Simulation summary

optB86b-vdW predicts that F5N2P (P1) (1.5 GPa) has a theoretical smallest valence-to-conduction band gap at the same k-point of 7.480 eV.

SOGGA gives MoNiGe (Imma) a D(E) averaged from about 0.2 eV below to about 0.2 eV above EF of 0.638 states/eV per atom.

GGA-PBEsol gives Cu2MnO4Zr (Amm2) a magnetic moment per atom of 0.00 μ_B/atom.

HSE gives Nb5Pt (Cmmm) a wavenumber of the lowest-lying optical phonon at the Brillouin zone centre (negative if imaginary) of 91.84 1/cm.

HSE12 predicts that Sc4Au4Sn3Ge (P-43m) (remark: doubtful: it includes the strain energy of another functional's geometry) has a formation energy referenced to the F-43m phases of ScAuSn and ScAuGe of 11.14 meV atom⁻¹.

r²SCAN gives chalcopyrite N2SiZn (4.5 GPa) a κl,avg (300 K) of 62.78 W/m·K, a κL perpendicular to c at room temperature of 61.48 W/m·K, a lattice thermal conductivity in the c direction at room temperature of 65.39 W/m·K and an isotropic average of the lattice thermal conductivity tensor at room temperature in the absence of isotopic disorder of 66.58 W/m·K.

optPBE-vdW gives Si2WZr (P21/m) a volume of 16.2 Å3/atom.

HISS gives SrMnSn (P4/nmm) a magnetic moment per atom of 0.00 μ_B/atom.

r²SCAN predicts that Rb2PbCd2Se4 (C2/m) (+1% uniaxial strain along [010]) has a strain energy Es of 0.420 meV atom⁻¹ and a uniaxial stress (+ tensile, − compressive) of 0.426 GPa.

Experiment gives AlN (2H, P63mc) a thermal conductivity of 2.85 W/(cm K), or 285 W/(m K). r²SCAN predicts that AlN (Fm-3m) has a κl,avg (300 K) of 80.85 W/m·K and an isotropic average of the lattice thermal conductivity tensor at room temperature in the absence of isotopic disorder of 80.91 W/m·K.

revTPSS gives Mg4RhCu (I422) (+2.25% shear strain between [110] and [001]) a D(E) averaged from about 0.2 eV below to about 0.2 eV above EF of 0.243 states/eV per atom.

GGA-PBEsol gives AuGaSe2 (I-42m) an electron effective mass of 0.46 m₀.

HSE06+D3(BJ) predicts that PbCdBr2I2 (C2/m) has an E_form of -1.07 eV atom⁻¹.

r²SCAN predicts that Pd4AuCuSn2 (Amm2) has a λep of 0.439 and an electron mean free path λ (300 K) of 7.364 nm.

PET-MAD-S 1.6 (machine-learned potential) predicts that Al2BPt6 (Fm-3m) has a wavenumber of the lowest-lying optical phonon at the Brillouin zone centre (negative if imaginary) of -30.80 1/cm.

PET-OMAD-S (machine-learned potential) gives IrRuSc2 (P4/mmm) a B0 of 152 GPa.

r²SCAN gives K4SnPbSe2Te2 (Pm) a volume of 40.5 Å3/atom.

WC gives Ag2YZn2 (I4/mmm) ((110) biaxial strain, ε = +1.2%) a D(E) averaged from about 0.2 eV below to about 0.2 eV above EF of 0.532 states/eV per atom, a strain energy Es of 3.057 meV atom⁻¹ and a direction-averaged in-plane stress σip (positive for tension) of 2.074 GPa.

GGA-PBEsol predicts that LiSSeTl (Cc) has a B0 of 33 GPa.

AM05 gives ordered Zn0.75Cd0.25CN2 (R-3m) (remark: doubtful: it includes the strain energy of another functional's geometry) an E_form of 0.05 eV atom⁻¹.

GGA-PBEsol predicts that ordered AlAs0.2Sb0.8 (Imm2) has a B0 of 57 GPa.

HSE gives Ge4PbSn (Imm2) (+6.75% shear, axes [010] and [100]) (remark: without LO-TO splitting) a maximum zone-center phonon frequency (no LO-TO splitting) of 277 1/cm.

GGA-PBEsol predicts that CaMg5P4 (P-3m1) has a volume of 20.2 Å3/atom.

rVV10 predicts that MgO3Sn (P21/m) ((001) biaxial strain, ε = +1.5%) has a volume of 14.4 Å3/atom.